calcium palladium niobium oxide (Ca$_{2}$PdNbO$_{6}$) [P2$_{1}$/m] was studied in r2SCAN, where its mean atoms-in-molecules (AIM) charge on Ca equals 1.61 e, its mean atoms-in-molecules (AIM) charge on Pd equals 1.27 e, its mean atoms-in-molecules (AIM) charge on Nb equals 2.82 e and its mean atoms-in-molecules (AIM) charge on O equals -1.22 e.